Computed values

compound; space group; case; method; lowest optical phonon at the zone centre (negative if imaginary) [cm⁻¹]
hexagonal Zr3Co3GeSi2; P-6, No. 174; -; SevenNet-l3i5 (machine-learned potential); 96.25
TiCuNiAl; P4mm; -; PBEsol; 148.7
TaW; Cmmm; -; r2SCAN; 143.1
orthorhombic hafnium germanate (HfGeO4); Cmmm, No. 65; +1.5% biaxial strain in the (001) plane; LDA; 145.3
ThPdSn; F-43m; -; PBEsol; 133.0
Hf3TiS8; -; sheet, -1% biaxial strain in its plane; MACE-MPA-0+D3(BJ) (machine-learned potential); 32.69
CuAu-I ordered GaInAs2; P-4m2, No. 115; -0.5% biaxial strain in the (001) plane; LDA; 55.43
monoclinic AuAlMo2O8; P2, No. 3; -; PBE; -32.59